First-principles data

HgCdTe (Hg content 11.4%) (space group F-43m, cubic), random-alloy phase by r2SCAN+rVV10 -> heat of mixing 1.5 meV/atom, regular-solution interaction parameter 0.029 eV per shared site, ρ 6.00 g/cc, relative volume deviation from Vegard's law -0.1 %
Sc0.233Hf0.767N (space group Fm-3m, cubic), random-alloy phase by r²SCAN (remark: Its Hf was calculated without spin, though such an ion may have a moment. In our three tests the state with spin was the lower, so these values may be a wrong state's) -> heat of mixing -45.7 meV/atom, regular-solution interaction parameter -0.511 eV per shared site, ρ 11.64 g/cc, relative volume deviation from Vegard's law -0.2 %
Ca(Lu0.875Al0.125)2O4 (space group Pnma, orthorhombic), random-alloy phase by r²SCAN -> heat of mixing 30.0 meV/atom, regular-solution interaction parameter 0.961 eV per shared site, ρ 7.77 g/cc, relative volume deviation from Vegard's law 0.9 %
Ga0.933Ru0.067As (space group F-43m), random alloy by r²SCAN -> heat of mixing 30.4 meV/atom, regular-solution interaction parameter 0.978 eV per shared site, spin magnetisation per atom 0.00 μB per atom, ρ 5.39 g/cc, relative volume deviation from Vegard's law 0.3 %
Ca0.5La0.5Ni2Ge2 (space group I4/mmm, tetragonal), random-alloy phase by r²SCAN -> heat of mixing 2.6 meV/atom, regular-solution interaction parameter 0.052 eV per shared site, ρ 6.91 g/cc, relative volume deviation from Vegard's law 0.4 %
In1.25La0.75O3 (space group Ia-3), random alloy by r²SCAN -> heat of mixing 80.3 meV/atom, regular-solution interaction parameter 0.856 eV per shared site, ρ 6.58 g/cc, relative volume deviation from Vegard's law -0.2 %
ZnTaSbO6 (space group P42/mnm), random alloy by r²SCAN -> heat of mixing 5.2 meV/atom, regular-solution interaction parameter 0.094 eV per shared site, ρ 7.49 g/cc, relative volume deviation from Vegard's law 0.3 %
Pd0.746Rh0.254 (space group Fm-3m, cubic), random-alloy phase by r²SCAN -> heat of mixing 45.3 meV/atom, regular-solution interaction parameter 0.239 eV per shared site, spin magnetisation per atom 0.67 μB per atom, ρ 11.85 g/cc, relative volume deviation from Vegard's law 0.9 %
Hg0.867Pd0.133Se (space group F-43m, cubic), random-alloy phase by r2SCAN+rVV10 -> heat of mixing 35.3 meV/atom, regular-solution interaction parameter 0.611 eV per shared site, spin magnetisation per atom 0.02 μB per atom, ρ 7.94 g/cc, relative volume deviation from Vegard's law -0.3 %
Zr2InN0.25C0.75 (space group P63/mmc, hexagonal), random-alloy phase by r²SCAN -> heat of mixing -14.8 meV/atom, regular-solution interaction parameter -0.315 eV per shared site, ρ 7.08 g/cc, relative volume deviation from Vegard's law 0.0 %
Si2.611Te0.389N4 (space group P63/m, hexagonal), random-alloy phase by r²SCAN (remark: The cell didn't keep the structure that is given, since its atoms moved up to 1.3 Å from their sites, so its values are those of a distorted form) -> heat of mixing 132.3 meV/atom, regular-solution interaction parameter 2.735 eV per shared site, ρ 3.86 g/cc, relative volume deviation from Vegard's law -1.5 %
W0.744Hf0.256S2 (space group R3m, rhombohedral), random-alloy phase by r2SCAN+rVV10 (remark: The semilocal gap was 0.11 eV narrower at other k-points than at the end members' valleys, so the gap is too wide by about that) -> heat of mixing 65.3 meV/atom, regular-solution interaction parameter 1.027 eV per shared site, ρ 7.22 g/cc, relative volume deviation from Vegard's law -1.1 %
Nb5Se3Sb (space group I4/m, tetragonal), random-alloy phase by r²SCAN -> heat of mixing 7.1 meV/atom, regular-solution interaction parameter 0.085 eV per shared site, ρ 7.73 g/cc, relative volume deviation from Vegard's law 0.4 %
Ca0.625Sr0.375V4O9 (space group P4/n, tetragonal), random-alloy phase by r2SCAN+U -> heat of mixing 1.7 meV/atom, regular-solution interaction parameter 0.103 eV per shared site, spin magnetisation per atom 0.00 μB per atom, ρ 3.81 g/cc, relative volume deviation from Vegard's law -0.6 %
Sr3V0.5Mn1.5O7 (space group I4/mmm, tetragonal), random-alloy phase by r2SCAN+U -> heat of mixing -11.2 meV/atom, regular-solution interaction parameter -0.359 eV per shared site, ρ 5.40 g/cc, relative volume deviation from Vegard's law 1.5 %
NiPt0.25Fe0.75 (space group P4/mmm), random alloy by r²SCAN -> heat of mixing -29.2 meV/atom, regular-solution interaction parameter -0.312 eV per shared site, spin magnetisation per atom 1.53 μB per atom, ρ 10.56 g/cc, relative volume deviation from Vegard's law 1.0 %